Calculated properties

monoclinic Zr$_{4}$Co$_{2}$In$_{3}$Sn$_{2}$ (P2/m)
functional: r²SCAN
Zr 4d orbital occupancy per atom: 3.2
centre of gravity of the occupied Zr 4d states with respect to the Fermi energy: -2.25 eV
Co 3d orbital occupancy per atom: 7.8
centre of gravity of the occupied Co 3d states with respect to the Fermi energy: -2.34 eV
In 5s orbital occupancy per atom: 1.1
centre of gravity of the occupied In 5s states with respect to the Fermi energy: -6.03 eV